crystal, theory, specific interfacial energy [J/m2]
Ta₅B₆/β-Ga₂O₃ (001) metal-semiconductor junction, DFT (r2SCAN), 1.55
TaB/ZnS (110) metal-semiconductor junction, DFT (r2SCAN), 1.84
Ta/Ge (111) metal-semiconductor junction, DFT (r2SCAN), 0.34
Eu/In₂AsP (110) metal-semiconductor junction, DFT (r2SCAN), -3.33
SrVO3 on Ge(001), DFT (r2SCAN), -0.07
Mg₂Y/GaN (0001̄) metal-semiconductor junction, DFT (r2SCAN), -0.10
Mo₂B/GaAs (100) metal-semiconductor junction, DFT (r2SCAN), 1.60
Ta3Au on ZnO(10-10), DFT (r2SCAN), -0.30